Calculated properties

Zr₅Si₂As₂ (Cmce) by DFT (r2SCAN) => ω_p 2.09 eV, √⟨v_F²⟩ 3.26 ×10⁵ m/s, electrical resistivity times electron MFP 38.9 ×10⁻¹⁶ Ω m², minimum plasma frequency 1.71 eV, maximum plasma energy ħω_p 2.37 eV, ρ_0λ along the best axis 32.0 ×10⁻¹⁶ Ω m²
Ba2Ag4AuGa3 (P-4m2) by DFT (r2SCAN) => N(E_F) including spin-orbit coupling 0.56 per eV per atom
Ta₆Nb₂Au (C2/m) by DFT (r2SCAN) => reflectance at 450 nm 53 %, reflectance at 550 nm 62 %, reflectance at 633 nm 66 %, reflectance at 650 nm 67 %
SmRuSi (P4/nmm) by DFT (r2SCAN) => Sm 5d orbital occupancy per atom 2.1, occupied Sm 5d band centre relative to E_F -2.08 eV, Ru 4d orbital occupancy per atom 7.5, occupied Ru 4d band centre relative to E_F -2.51 eV, Si 3p orbital occupancy per atom 2.8, occupied Si 3p band centre relative to E_F -3.12 eV
Ba₂AgZnN (P2₁/m) by r2SCAN+rVV10 => mean Bader charge on barium atoms 1.25 e, mean Bader charge on silver atoms -0.93 e, mean Bader charge on zinc atoms 0.11 e, mean Bader charge on nitrogen atoms -1.69 e
HfMn₄Ni₁₅ (P4/mmm) by DFT (r2SCAN) => mean Bader charge on hafnium atoms 1.58 e, mean Bader charge on manganese atoms 0.68 e, mean Bader charge on nickel atoms -0.29 e
Mg₈Sn₂Bi (C2/m) by DFT (r2SCAN) => incompressibility 37 GPa
Y2S (P-3m1) by r2SCAN+rVV10 => real part of the relative permittivity at 633 nm -3.7, imaginary part of the relative permittivity at 633 nm 13
RbNaSeO₃ (P-3m1) by DFT (r2SCAN) => ΔE_f -1.58 eV/atom
CaSn₂Se₃ (P-3m1) by r2SCAN+rVV10 => ΔE_f -1.03 eV/atom
C26H24CuN6O6 (P-1) by r2SCAN+rVV10 => mean Bader charge on nitrogen atoms -1.32 e, mean Bader charge on hydrogen atoms 0.12 e, mean Bader charge on copper atoms 1.16 e, mean Bader charge on carbon atoms 0.43 e, mean Bader charge on oxygen atoms -1.24 e
NaCo(CO₃)₂ (R-3) by r2SCAN+U => distance between the nearest carbon and oxygen atoms 1.28 Å, distance between the nearest cobalt and oxygen atoms 1.92 Å, distance between the nearest sodium and oxygen atoms 2.35 Å